Calculated properties

[B3LYP-D4/C-PCM] second intermediate in the aqueous cleavage of the Sb-O bond of Sb(OH)2-OSb(OH)2 (a cluster model of the native oxide of a III-V compound of Sb) by F⁻, 3 further explicit waters, etchant at 1 mol/L, associative path; at this point: adduct: antimony–oxygen separation along the bond to the leaving group = 2.416 Å, Sb–F bond distance (new bond) = 2.066 Å, angle between the newly formed bond and the leaving-group bond = 166 deg